First-principles data

1. interstitial H near the interface of SiO2 on Si(111), 0.1 Å into the amorphous SiO2 from interface 2, bonded to 2 Si at charge +1, bonded to 1 Si at charge -1: DFT (r2SCAN) (remark: one site in one model; a metastable level in HSE06; the same calculation in HSE06 missed its lab check) +1/0 trap level above the silicon valence band edge 0.66 eV, 0/-1 trap level above the silicon valence band edge 0.60 eV